| Compound | System | Theory | Remark | Stable charge with the Fermi level at the VBM of amorphous InGa3Zn2O8 [e] | Stable charge with the Fermi level at the CBM of amorphous InGa3Zn2O8 [e] |
|---|---|---|---|---|---|
| Zn-on-Hf substitutional defect near the amorphous HfO$_{2}$/amorphous InGa$_{3}$Zn$_{2}$O$_{8}$ heterointerface | 1.0 Å deep in the a-HfO$_{2}$ layer measured from interface 1, bonded to 5 O | HSE06 | one site in one model; shallow levels aren't counted | 1 | -2 |